| formula | case | theory | remark | result |
|---|---|---|---|---|
| gaseous GeH2(C2H4) | name: (ethylene)dihydridogermanium | ωB97M-V//ωB97X-D3(BJ) | - | C 2p share of the extra electron's orbital in the rearranged anion 55 %; Ge 4p share of the extra electron's orbital in the rearranged anion 38 %; root-mean-square radius of the extra electron's orbital in the rearranged anion 2.4 Å |
| gaseous In(C5Me5)Me | name: methyl(pentamethylcyclopentadienyl)indium | ωB97M-V//ωB97X-D3(BJ) | a structure keeps a stray imaginary mode | C 2p share of the extra electron's orbital in the rearranged anion 36 %; In 5s share of the extra electron's orbital in the rearranged anion 32 %; In 5p share of the extra electron's orbital in the rearranged anion 21 %; C 2s share of the extra electron's orbital in the rearranged anion 5 %; root-mean-square radius of the extra electron's orbital in the rearranged anion 2.3 Å |
| gaseous AlF3(C2H4) | name: (ethylene)trifluoroaluminium | ωB97M-V//ωB97X-D3(BJ) | - | C 2p share of the extra electron's orbital in the rearranged anion 86 %; root-mean-square radius of the extra electron's orbital in the rearranged anion 1.6 Å |
| gaseous GaF3(C2H4) | name: (ethylene)trifluorogallium | ωB97M-V//ωB97X-D3(BJ) | - | C 2p share of the extra electron's orbital in the rearranged anion 82 %; Ga 4s share of the extra electron's orbital in the rearranged anion 6 %; F 2p share of the extra electron's orbital in the rearranged anion 4 %; root-mean-square radius of the extra electron's orbital in the rearranged anion 1.7 Å |